Computed values

Crystal  Case  Method  Remark  Result
a Ga vacancy near the interface of SiO2 on the polar faces of Al0.25Ga0.75N  1.2 Å into the Al0.25Ga0.75N from interface 2, the N face, (000-1), of Al0.25Ga0.75N against SiO2, at a site bonded to 4 N  TASK  one site in one model; a metastable level in HSE06; the defect moves or rebonds away from this site; the same calculation in HSE06 missed its lab check  ε(-1/-2) − E_VBM, Al0.25Ga0.75N 1.43 eV
F-terminated wurtzite ZnO(10-10) with 11.9 F/nm²  ligand transfer F* + SiHCl3 → Cl* + SiHFCl2, which hands Cl to a top Zn atom (originally bonded to 4 F and 1 O), 1.34 nm² cell  rev-vdW-DF2//r²SCAN+rVV10  r2SCAN+rVV10 missed its lab check on barriers; a higher saddle may lie on the way; the by-product is still bonded; the saddle covers only a later part of the step; the saddle covers only part of the step; the surface is metastable, as it has a lower form  reverse barrier height referenced to the adsorbed products 0.09 eV